- substitutional O on the site of a threefold N with two Al and one Ga neighbours, near the Si$_3$N$_4$/polar Al$_{0.25}$Ga$_{0.75}$N interface, N-face Al$_{0.25}$Ga$_{0.75}$N(000-1)/Si$_3$N$_4$, interface no. 2, 1.0 Å on the Al$_{0.25}$Ga$_{0.75}$N side: HSE (remark: one site in one model; shallow levels aren't counted) q (E$_{VBM}$ ≤ E$_F$ ≤ E$_{CBM}$, Al$_{0.25}$Ga$_{0.75}$N) 0.00 e